Simulation summary

| formula | system | theory | result |
|---|---|---|---|
| aqueous-phase [Pt(CH2N5)(OH)(H2O)2] | square planar, singlet, ligand bound by 1 ring N; ligand, in any protonation state: 5-aminotetrazolate | ωB97M-V/SMD//B3LYP-D4 with no outer waters | HOMO energy -8.640 eV; LUMO energy (may be a diffuse state) 0.630 eV; continuum solvation energy -144.7 kJ/mol; dipole moment 14.58 D |
| aqueous-phase [Ce(C4H4O5)(H2O)6]+ | tricapped trigonal prismatic, doublet, ligand bound by 1 alcohol OH and 2 carboxyl O, protonated at coordinated alcohol O; ligand, in any protonation state: L-malate | ωB97M-V/SMD//B3LYP-D4 with no outer waters | HOMO energy -8.804 eV; LUMO energy (may be a diffuse state) 0.334 eV; continuum solvation energy -547.4 kJ/mol; dipole moment (about the center of mass) 26.50 D |